{"compound": "amorphous Ga-Zn oxide (Ga:Zn = 1:2)", "method": "HSE06", "remark": "a learned potential made the glass; this method's gaps are too narrow, to judge by measurements; larger cells give narrower gaps", "computed energy gap including band-tail states [eV]": 2.76}